When an In-for-Hf substitution (In_Hf) in m-hafnium oxide (N↑ − N↓ equivalent to 2 μB at q = +1 and 1 μB at q = 0) is calculated with DD-r2SCAN (remark: the same atoms are lower as another defect; the host also self-traps holes; such values missed their lab check), the vertical hole photoionization energy of the defect in charge state +1 is 2.11 eV.